Simulation summary

r2SCAN+D3(BJ) predicts that AgBrCl (P2_1/m, monoclinic) has a formation energy of -0.51 eV per atom.